Calculated properties

We ran PBE0-D3(BJ) on a saddle from the learned potential OrbMol-v2 on the gas-phase oxidative addition NbHCp2 + H2O → NbH2Cp2(OH) (remark: not checked against measurements; DFT didn't confirm this saddle) and found that its transition-state electronic energy relative to the separated reactants, triplet path is 237.2 kJ/mol.